- [Al(OH)4]− in water, singlet with a tetrahedral ligand arrangement: B3LYP-D4/C-PCM with 12 explicit outer waters mean Al–O(hydroxo) distance 1.771 angstrom, ⟨n_HB⟩ donated to outer-shell waters 4, average number of H-bonds accepted from outer-shell waters 6